First-principles data

polar Pca2₁ HfO2 with cation-site fractions of 3.12% Sc and 3.12% V, mechanically free, single Hf30ScVO64 SQS, monodomain, long axis as 1, polarization as 3, sign of P taken from the fluorite reference by DFT (LDA) (remark: not checked against measurements) → elastic constant C11 333 GPa, elastic constant C22 376 GPa, elastic constant C33 368 GPa, elastic constant C23 108 GPa, elastic constant C13 83 GPa, elastic constant C12 113 GPa